With LAK on r²SCAN geometries, we obtain for an O atom (bonded to 1 In and 2 Ga at 1.83 to 2.17 Å) in amorphous InGaZnO4 (cooled at 270 K/ps) (defect-free, quenched sample 7) (remark: such values missed their lab check; a learned potential made the glass) a quadrupole coupling C_Q of ¹⁷O of 4.72 MHz.